Simulation summary

transition-state theory on r2SCAN+rVV10 predicts that H2O adsorbed on a full inhibitor layer of 1-hexyne (bound by BuCCH + OH* → C6H9* + H2O; 5.0 per nm²) on amorphous HfO2 with 6.7 OH per nm² (1.19 nm² cell, gas at 10 Pa) (remark: this method missed its lab check on layers' densities and losses; one patch of a glass that a learned potential made; the reference surface relaxed to a lower form) has a common logarithm of the fraction of sites occupied by the intact molecule at equilibrium at 250 °C, disregarding reactions of -4.1.

transition-state theory on r2SCAN+rVV10 gives bis(hexafluoroacetylacetonato)copper adsorbed on a full inhibitor layer of (dimethylamino)trimethylsilane (bound by SiMe3(NMe2) + H* → SiC3H9* + C2H7N; 2.8 per nm²) on amorphous SiO$_2$ with 4.1 OH/nm² (cell footprint 1.45 nm², gas pressure set to 10 Pa) (remark: not checked against measurements; crowded by its periodic images; one patch of a glass that a learned potential made; the slab has a lower form; with estimated vibrations) a common logarithm of the fraction of sites occupied by the intact molecule at equilibrium at 250 °C, disregarding reactions of -7.2.

transition-state theory on optB88-vdW//r2SCAN+rVV10 gives TiI4 adsorbed on a full inhibitor layer of aniline (bound by aniline → C6H6N* + ½ H2; 4.5 per nm²), less one molecule per cell, on bare TiN(100) (1.78 nm² cell, gas at 10 Pa) (remark: not checked against measurements; with estimated vibrations) a common logarithm of the fraction of sites occupied by the intact molecule at equilibrium at 400 °C, disregarding reactions of -8.3.

transition-state theory on rev-vdW-DF2//r2SCAN+rVV10 gives tetrakis(dimethylamido)hafnium adsorbed on a full inhibitor layer of 1-hexene (bound by BuCHCH2 → C6H11* + ½ H2; 4.4 per nm²) on bare Ru(0001) surface (cell footprint 1.57 nm², gas pressure set to 10 Pa) (remark: not checked against measurements; with estimated vibrations) a common logarithm of the fraction of sites occupied by the intact molecule at equilibrium at 250 °C, disregarding reactions of -10.5.